{"formula": "NaPuCO5", "sg": "P6_3/mmc, no. 194", "xc": "r2SCAN meta-GGA", "remark": "doubtful", "softest optical mode frequency at q = 0 (negative if unstable) [cm⁻¹]": -62.35}
{"formula": "Rb2Cd2SbBi", "sg": "P4mm, no. 99", "xc": "r2SCAN meta-GGA", "mass density [g/cm3]": 5.674, "average nearest-neighbor distance ⟨dNN⟩ [angstrom]": 3.245, "length of lattice vector a [angstrom]": 4.956, "unit-cell edge length c [angstrom]": 8.655, "mean distance between the antimony site and the 4 closest atoms [angstrom]": 3.001}